First-principles data

Q: What does DFT (r2SCAN) give for Nb substituting for Ta (next to 5 As, 3 P and 3 Ta) in Ta3MoAs4P4 (Cm) (1 in 9)?
A: The substitution energy is -0.16 eV.

Task: estimate the HSE03 result for the (11-20) face of rhombohedral HfTaVC2 (R3m) (6.2 Å thick layer).
Answer: calculated energy gap 0.00 eV

Task: estimate the hybrid DFT (HSE06) result for LaSbO4 (C2/c).
Answer: calculated largest gap near EF 4.071 eV and calculated HOMO-LUMO energy gap ΔEHL 4.071 eV

Q: What does r2SCAN+SOC give for the (100) face of tetragonal LaCuZnGa2 (I-4m2) (6.4 Å thick layer) (remark: doubtful)?
A: The density of states N(E) averaged over approximately EF ± 0.2 eV is 0.621 states/eV per atom.

Q: What does SCAN+rVV10 give for the neutral phosphorus vacancy (site 4 of 5) in monoclinic Ga5Al2P5As2 (Cm) (28-atom cell, chemical potentials of the pure elements) (remark: doubtful: it includes the strain energy of another functional's geometry)?
A: The formation energy is 4.12 eV.

Task: estimate the DFT-PBEsol result for gold at the silver position in tetragonal Zr2AgSe4 (I41/amd) (substitution level 1/4).
Answer: density of states N(E) averaged over approximately EF ± 0.4 eV 0.430 states/eV per atom

Task: estimate the hybrid DFT (HSE06) result for the neutral tellurium vacancy (site 3 of 6) in trigonal Mg2HgZn3Te6 (P3m1) (calculated in a cell of 36 atoms).
Answer: mean outward relaxation of the nearest neighbours around the defect -0.169 Å and largest displacement of a host atom 2.130 Å

Q: What does hybrid DFT (HSE06) give for a neutral Al vacancy (5-fold site) in Al2O3 (P63/mmc) (40-atom cell, Al-rich) (remark: doubtful: it includes the strain energy of another functional's geometry)?
A: The formation energy is 13.37 eV.

As measured, undoped SrIn2O4 (tunnel structure, Pnma) has a band gap of 3.6 eV.
Task: estimate the DD-r2SCANH result for nitrogen at the oxygen position in cubic SrIn2O4 (Fd-3m) (substitution level 1/16).
Answer: calculated largest gap near EF 3.596 eV, calculated HOMO-LUMO energy gap ΔEHL 3.596 eV, net spin magnetisation per cell 1 μB and largest single-site spin moment (m_max) 0.605 μB

Q: What does DFT (r2SCAN) give for tellurium at the selenium position (site 1 of 3) in rhombohedral Hg2Zn6S5Se3 (R3m) (substitution level 1/9)?
A: The substitution energy is 0.82 eV.

Task: estimate the DD-r2SCANH result for a neutral zinc-on-sulfur antisite in tetragonal Be2Zn3SSe4 (I-4m2) (calculated in a cell of 50 atoms) (remark: doubtful).
Answer: calculated largest gap near EF 1.696 eV

Q: What does DFT-PBEsol give for the (0001) face of trigonal EuCd2Sb2 (P-3m1) (14.9 Å thick layer)?
A: The net magnetic moment μ is 1.40 μB/atom.